Compound & Space group & Case & Method & Remark & Result \\
\hline
hexagonal AlV$_2$C & P6$_3$/mmc & vacancy-mediated migration of W, on Al's site, paired with a vacancy of Al & optB86b-vdW on r2SCAN geometries & not checked against measurements; activation energies built on it missed their lab check & migration barrier (within the (001) plane) 1.33 eV; top of the highest hop in which the guest moves (above the lowest guest-vacancy pair) 1.33 eV \\
Ta2AlC & P63/mmc & Ge migration by the interstitial mechanism & optB86b-vdW on r2SCAN geometries & not checked against measurements & migration barrier (within the (001) plane) 0.19 eV; upper bound on the migration barrier (in all three dimensions) 7.34 eV; solution energy at the highest saddle (against bulk Ge) 2.45 eV \\
hexagonal Os & P6$_3$/mmc & vacancy-mediated migration of Fe, on Os's site, paired with a vacancy of Os & PBEsol on r2SCAN geometries & not checked against measurements & migration barrier (within the (001) plane) 2.83 eV; upper bound on the migration barrier (in all three dimensions) 2.92 eV; top of the highest hop in which the guest moves (above the lowest guest-vacancy pair) 1.84 eV; solute-vacancy binding energy (positive if they attract) -0.07 eV \\
orthorhombic ZrSi$_2$ & Cmcm & vacancy-mediated migration of Cu, on Si's site, paired with a vacancy of Si, axes c < a < b & r2SCAN & not checked against measurements; activation energies built on it missed their lab check & migration barrier (along [001]) 1.11 eV; upper bound on the migration barrier (within the (010) plane) 1.16 eV; upper bound on the migration barrier (in all three dimensions) 1.72 eV; top of the highest hop in which the guest moves (above the lowest guest-vacancy pair) 1.11 eV \\
TaB2 & P6/mmm & Si migration by the interstitial mechanism & PBEsol on r2SCAN geometries & not checked against measurements; a lower path may be missing & migration barrier (within the (001) plane) 3.53 eV; upper bound on the migration barrier (in all three dimensions) 3.63 eV; solution energy at the highest saddle (against bulk Si) 11.48 eV; migration barrier as a true interstitial, never resting on a host atom's site 0.46 eV \\
IrO2 & P42/mnm & Bi migration by the vacancy mechanism, on Ir's site, paired with a vacancy of Ir & RPBE on r2SCAN geometries & not checked against measurements; activation energies built on it missed their lab check & migration barrier (along [001]) 4.10 eV; upper bound on the migration barrier (in all three dimensions) 4.15 eV; top of the highest hop in which the guest moves (above the lowest guest-vacancy pair) 2.59 eV \\
trigonal Al$_3$Ni$_2$ & P$\bar{3}$m1 & vacancy-mediated migration of Fe, on Ni's site, paired with a vacancy of Ni & optB86b-vdW on r2SCAN geometries & not checked against measurements; the whole cell distorts, so it may depend on the cell's size; activation energies built on it missed their lab check & migration barrier (within the (001) plane) 2.71 eV; upper bound on the migration barrier (in all three dimensions) 2.71 eV; top of the highest hop in which the guest moves (above the lowest guest-vacancy pair) 2.71 eV \\
NbB2 & P6/mmm & Fe migration by the interstitial mechanism & r2SCAN & not checked against measurements; the ideal crystal is unstable in this method & migration barrier (within the (001) plane) 2.03 eV; migration barrier (in all three dimensions) 2.63 eV; solution energy at the highest saddle (against bulk Fe) 7.41 eV; energy of the true interstitial above the lowest form, where it takes a host atom's site 1.76 eV; migration barrier as a true interstitial, never resting on a host atom's site 0.27 eV \\
diffusion of the interstitial H along the Σ19 (331)[1-10] symmetric tilt grain boundary in diamond-cubic Si & - & charge -1 & PBEsol & not checked against measurements; no finite-size charge correction & migration barrier (along [1-10]) 0.14 eV \\
diffusion of the pair of substitutional S and a vacancy on Al sites along the Σ5 (310)[001] symmetric tilt grain boundary in CsCl-type RhAl & - & - & PBEsol & not checked against measurements & migration barrier (along [001]) 1.60 eV; migration barrier (along [1-30]) 4.41 eV; migration barrier in the easiest direction minus the bulk's -0.52 eV; migration barrier in the easiest direction minus the bulk's, plus the segregation energy -2.86 eV \\
orthorhombic IrSi & Pnma & vacancy-mediated migration of Rh, on Ir's site, paired with a vacancy of Ir, axes b < a < c & optB86b-vdW on r2SCAN geometries & not checked against measurements; an upper bound; activation energies built on it missed their lab check & migration barrier (along [010]) 2.65 eV; upper bound on the migration barrier (in all three dimensions) 2.75 eV; top of the highest hop in which the guest moves (above the lowest guest-vacancy pair) 2.37 eV \\
diffusion of the pair of substitutional S and a vacancy on Si sites along the coincidence interface of tetragonal MoSi2(110) with β-Si3N4(0001) & - & matched at 3:1 surface cells, rotated by 29.9°, Si3N4 strained by 3.1% and 2.8% & RPBE & the same calculation in r2SCAN missed its lab check; an idealized interface & migration barrier (along [-111]) 2.51 eV; migration barrier (in the plane, perpendicular to [-111]) 2.51 eV; migration barrier in the easiest direction minus the bulk's 1.46 eV; migration barrier in the easiest direction minus the bulk's, plus the segregation energy -0.06 eV \\
diffusion of the pair of substitutional Pd and a vacancy on Ni sites along the Σ3 (112)[1$\bar{1}$0] symmetric tilt grain boundary in CsCl-type NiAl & - & - & RPBE & not checked against measurements; a lower path may exist & migration barrier (along [1-10]) 2.16 eV \\
W & Pm-3n & Si migration by the vacancy mechanism, on W's site, paired with a vacancy of W & RPBE on r2SCAN geometries & not checked against measurements & migration barrier (within the (001) plane) 2.51 eV; upper bound on the migration barrier (in all three dimensions) 2.65 eV; top of the highest hop in which the guest moves (above the lowest guest-vacancy pair) 1.31 eV; solute-vacancy binding energy (positive if they attract) 0.26 eV \\
hexagonal TaSi$_2$ & P6$_2$22 & diffusion of interstitial Cd & r2SCAN & not checked against measurements & migration barrier (along [001]) 1.28 eV; migration barrier (in all three dimensions) 1.31 eV; solution energy at the highest saddle (against bulk Cd) 7.51 eV \\
Mo2C & Pbcn & Ge migration by the vacancy mechanism, on Mo's site, paired with a vacancy of Mo, axes a < c < b & RPBE on r2SCAN geometries & not checked against measurements; activation energies built on it missed their lab check & migration barrier (along [001]) 3.39 eV; upper bound on the migration barrier (within the (010) plane) 3.44 eV; upper bound on the migration barrier (in all three dimensions) 3.49 eV; top of the highest hop in which the guest moves (above the lowest guest-vacancy pair) 3.39 eV \\
diffusion of the pair of substitutional Sb and a vacancy on Si sites along the (113) twin boundary in C54 TiSi2 & - & with a the shortest axis and c the longest & PBEsol & not checked against measurements & migration barrier (along [1-10]) 1.93 eV; migration barrier (in the plane, perpendicular to [1-10]) 2.51 eV; migration barrier in the easiest direction minus the bulk's 0.92 eV; migration barrier in the easiest direction minus the bulk's, plus the segregation energy -1.54 eV \\
cubic BAs & F-43m & Si migration by the interstitial mechanism, path: the lowest for long-range travel, charge 0 & PBEsol & not checked against measurements & migration barrier 1.54 eV \\
hexagonal Ru & P6$_3$/mmc & vacancy-mediated migration of Y, on Ru's site, paired with a vacancy of Ru & r2SCAN & not checked against measurements & migration barrier (within the (001) plane) 2.36 eV; upper bound on the migration barrier (in all three dimensions) 2.37 eV; solute-vacancy binding energy (positive if they attract) 0.93 eV \\
diffusion of the pair of substitutional Al and a vacancy on Si sites along the (211) twin boundary in C11b WSi2 & - & - & r2SCAN & not checked against measurements & migration barrier (along [1-20]) 1.67 eV; migration barrier (along [21-5]) 1.67 eV; migration barrier in the easiest direction minus the bulk's 1.01 eV \\
cubic AlIr & Pm$\bar{3}$m & vacancy-mediated migration of Pd, on Al's site, paired with a vacancy of Al & PBEsol on r2SCAN geometries & not checked against measurements; activation energies built on it missed their lab check & migration barrier (in all three dimensions) 3.15 eV; top of the highest hop in which the guest moves (above the lowest guest-vacancy pair) 3.32 eV \\
tetragonal Ta$_4$N$_3$ & I4/mmm & diffusion of interstitial Pd, vacancy-ordered rock-salt structure & PBEsol on r2SCAN geometries & not checked against measurements & migration barrier (within the (001) plane) 4.36 eV; upper bound on the migration barrier (in all three dimensions) 4.82 eV; solution energy at the highest saddle (against bulk Pd) 8.88 eV \\
diffusion of the pair of substitutional Al and a vacancy on Ta sites along the Σ7 (21-30) twin boundary in WC-type TaN & - & - & r2SCAN & not checked against measurements & migration barrier (along [0001]) 3.67 eV; migration barrier (along [4-510]) 6.15 eV \\
orthorhombic TiSi & Pnma & vacancy-mediated migration of Li, on Si's site, paired with a vacancy of Si, axes b < c < a & PBEsol on r2SCAN geometries & not checked against measurements; activation energies built on it missed their lab check & migration barrier (along [010]) 2.38 eV; upper bound on the migration barrier (within the (001) plane) 2.85 eV; upper bound on the migration barrier (in all three dimensions) 2.97 eV; top of the highest hop in which the guest moves (above the lowest guest-vacancy pair) 2.38 eV \\
cubic TiRu & Pm$\bar{3}$m & vacancy-mediated migration of Ni, on Ti's site, paired with a vacancy of Ti & r2SCAN & not checked against measurements; an upper bound; activation energies built on it missed their lab check & migration barrier (in all three dimensions) 2.67 eV; top of the highest hop in which the guest moves (above the lowest guest-vacancy pair) 2.16 eV \\
monoclinic ZrO2 & P21/c & Co migration by the interstitial mechanism, path: the lowest for long-range travel along one line, charge +2 & PBEsol & a change of spin could lower the barrier; not checked against measurements & migration barrier 3.41 eV \\
rhombohedral perovskite AlLaO$_3$ & - & vacancy-mediated F diffusion on the O sublattice, path: the lowest for long-range travel, charge +1 & HSE06 & the pair may not be bound; an unconfirmed saddle; not checked against measurements & migration barrier 3.11 eV \\
diffusion of the interstitial F in bulk Al3Sc & - & - & r2SCAN & this method missed its lab check & migration barrier 0.59 eV \\
OsAl & Pm-3m & Zn migration by the vacancy mechanism, on Al's site, paired with a vacancy of Al & PBEsol on r2SCAN geometries & not checked against measurements; an upper bound; activation energies built on it missed their lab check & migration barrier (in all three dimensions) 3.89 eV; top of the highest hop in which the guest moves (above the lowest guest-vacancy pair) 2.24 eV \\
cubic Mo & Im$\bar{3}$m & vacancy-mediated migration of Y, on Mo's site, paired with a vacancy of Mo & RPBE on r2SCAN geometries & not checked against measurements & migration barrier (in all three dimensions) 1.54 eV; top of the highest hop in which the guest moves (above the lowest guest-vacancy pair) 0.30 eV; solute-vacancy binding energy (positive if they attract) 0.60 eV \\
rutile GeO$_2$ & P4$_2$/mnm & vacancy-mediated Nb diffusion on the Ge sublattice, path: the lowest for long-range travel along one line, charge -3 & r2SCAN & not checked against measurements & migration barrier 4.25 eV \\
trigonal Ta$_2$N & P$\bar{3}$1m & diffusion of interstitial Mg & PBEsol on r2SCAN geometries & not checked against measurements & migration barrier (within the (001) plane) 1.09 eV; migration barrier (in all three dimensions) 1.36 eV; solution energy at the highest saddle (against bulk Mg) 9.16 eV \\